{"formula": "Hf5Ga3", "sg": "P6_3/mcm", "case": "neutral Ga self-interstitial, cell size N_atoms = 32", "xc": "rev-vdW-DF2", "remark": "doubtful: the average over energy may be far from the value at the Fermi level itself, and can even change the other way", "D(E) averaged from about 0.4 eV below to about 0.4 eV above EF [states/eV per atom]": 0.766}
{"formula": "D023 ZrAl3", "sg": "I4/mmm", "case": "Zn substituting for Al (site 2 of 3), 16.7% Zn", "xc": "r²SCAN", "D(E) averaged from about 0.4 eV below to about 0.4 eV above EF [states/eV per atom]": 0.281}